First-principles data

Q: What does DFT-r2SCAN give for BIrMgNi2 in P4/mmm?
A: The interband imaginary permittivity ε″ at 0.5 eV is 35, the interband imaginary permittivity ε″ at 0.75 eV is 53, the interband imaginary permittivity ε″ at 1 eV is 54, the interband imaginary permittivity ε″ at 1.25 eV is 40, the interband imaginary permittivity ε″ at 1.5 eV is 32 and the interband imaginary permittivity ε″ at 2 eV is 20.